DFT results

HSE06 ΔSCF on r²SCAN+rVV10 geometries run on α-cristobalite SiO2(101) surface with 4.9 single silanol groups per nm², O atom (in a molecule with no bond to the surface; bonded to H and C; accepting an H bond from O, donating an H bond to O; one of 2 alike) of intact adsorbed ethylene glycol, coverage = 0.61/nm2 (remark: its lab check passed, but had no case like this) finished: E_B(O 1s) (adsorbate-free surface E_vac = 0, calibrated to one experimental line) = 539.03 eV, oxygen 1s core-electron binding energy shift (ΔCEBE) from the same level in the substrate = 1.08 eV